Computed values

Cu2SeI [No. 164] / r2SCAN meta-GGA / average volume per atom: 23.5 Å³ per atom
Ni3Pd3Ge2Si [P-62m] / DFT-LDA / average volume per atom: 12.5 Å³ per atom
Ca2Ga2Sb [R-3m] / r2SCAN meta-GGA / average volume per atom: 25.8 Å³ per atom
BeLi2GeO4 [No. 7] / r2SCAN meta-GGA / average volume per atom: 9.3 Å³ per atom
LiB2CN [No. 57] / r²SCAN+rVV10 / average volume per atom: 8.5 Å³ per atom
antiperovskite InY3C / r²SCAN+rVV10 / average volume per atom: 23.6 Å³ per atom
Ir2NaAs2 [No. 139] / r²SCAN+rVV10 / average volume per atom: 19.4 Å³ per atom
Ga2NiLu [No. 63] / r2SCAN meta-GGA / average volume per atom: 16.2 Å³ per atom
Os2LaGe2 [No. 139] / r2SCAN meta-GGA / average volume per atom: 18.9 Å³ per atom
CrP2 [C2/m] / r2SCAN meta-GGA / average volume per atom: 12.5 Å³ per atom
Pt4Be3 [P4/mmm] / r2SCAN meta-GGA / average volume per atom: 12.3 Å³ per atom
CoAs2O6 [P-31m] / r²SCAN+U / average volume per atom: 9.9 Å³ per atom